First-principles data

1. Si4TiZr [#38], (010) facet, 5.4 Å thick film: DFT-PBEsol specific surface energy 2.2 J m-2